Simulation summary

According to PBEsol, the (001) surface of moganite (SiO2) (space group C2/c) (3.4 Å film) has an electron affinity (EA) of 3.68 eV. In experiments on SiO2 (amorphous), the electron affinity is 0.9 eV (300 K, approximate).
According to PBEsol, 2H-AlP(10-10) (slab thickness = 16.7 Å) has an E_vac − E_VBM of 5.69 eV.
According to PBEsol+D3, a neutral As-on-Al antisite in K4Na2Al2As3P (space group P1) (24-atom cell, from the pure elements) (remark: doubtful: it includes the strain energy of another functional's geometry) has a defect formation enthalpy ΔHf of 1.75 eV.
According to GFN1-xTB (tight binding), the neutral point defect V_S (site 5 of 8) in Mo2 Nb1 S8 W1 (space group P3m1) (simulation box of 36 atoms) has a density of electronic states g(E) within roughly 0.4 eV on either side of the Fermi level of 0.300 states/eV per atom.